{"compound": "monoclinic GeSi3O8", "space_group": "C2", "method": "GW (G0W0 from PBE)", "calculated lowest direct band-gap energy E_dir [eV]": 8.083}
{"compound": "BN", "space_group": "F-43m", "system": "+1.5% uniaxial strain along [111]", "method": "GFN1-xTB (tight binding)", "total energy per atom referenced to zero strain [meV atom⁻¹]": 3.822, "uniaxial stress (tension positive) [GPa]": 13.68}